DFT results

zircon-type thulium phosphate | HSEsol (remark: the highest polar mode's) | TO phonon frequency at Γ 1099 cm-1